Simulation summary

SnPtS2Se2, 2D sheet
functional: optB88-vdW
E_vac − E_CBM: 4.99 eV

Bi2SbAsSe3Te3, 2D sheet
functional: PBEsol
remark: doubtful
E_vac − E_CBM: 4.79 eV